V2CrGaO6 in R3, No. 146, substitutional Ni on the vanadium site (site 1 of 2), site fraction 1/8; GGA-PBEsol; density of states N(E) averaged over approximately EF ± 0.4 eV: 0.447 states/eV per atom; spin polarization P close to the Fermi level: 88.34 %; net spin magnetisation per cell: 3 μ_B; largest on-site spin moment: 2.248 μ_B
Cu4Ge2Te3Se3 in P1, No. 1; MACE-MPA-0 (machine-learned potential); volume: 25.0 Å3/atom
Fe2PtPdNi2 in P4/mmm, (110) surface, 3.7 Å film; EAM (force field); γ_surf: 2.05 J/m2
SrAu2In in P63/mmc, neutral H interstitial, 32-atom cell, from the pure elements; r2SCAN+SOC (remark: doubtful: it includes the strain energy of another functional's geometry); E_f: -0.17 eV
MoRu2Al, (110) thin film, approximately 8 Å thick; r²SCAN; density of states N(E) averaged over approximately EF ± 0.2 eV: 0.734 states/eV per atom
Ir2Ni in Pnma, No. 62, neutral Ni vacancy, simulation box of 24 atoms; r²SCAN; mean outward displacement of first-shell atoms from the defect site: -0.026 Å; max. displacement of host atoms: 0.049 Å
Rb2NaAlH6 in Fm-3m, No. 225, substitutional Sn on the Al site, site fraction 1/4; LDA (VWN) (remark: doubtful); net spin magnetisation per cell: 0.000 μ_B; largest on-site spin moment: 0.000 μ_B
Ti6Ta2Mo in P-3, No. 147, (0001) slab, 5.6-Å-thick slab; GGA-PBEsol; film thickness t from the outermost nuclear positions: 4.373 Å
wurtzite ZnS in P63mc, No. 186, neutral Zn vacancy, simulation box of 36 atoms; GGA-PBEsol (remark: doubtful: the moment doesn't fit the electron count, so bands are partly filled on this k-mesh); net spin magnetisation per cell: 0.501 μ_B; largest on-site spin moment: 0.061 μ_B
NbPt2, (110) thin film, ≈10 Å thick, Nb → Ta substitution at the outermost Nb sites; DFT-LDA; density of states N(E) averaged over approximately EF ± 0.2 eV: 0.596 states/eV per atom
TaWS2Te2 in P-6m2, No. 187, substitutional Nb on the Ta site, 11.1% Nb-doped; HSE06+D3(BJ) (remark: doubtful: the cells may differ in a second way, such as a distortion that only some of them made, so their differences needn't come from the stated change); density of states N(E) averaged over approximately EF ± 0.4 eV: 0.460 states/eV per atom
Ta2NbAsP2, (010) thin film, ~15 Å thick ({10-10} of the parent hexagonal lattice), outermost Ta replaced by V; GGA-PBEsol; total magnetic moment per atom: 0.17 Bohr magnetons per atom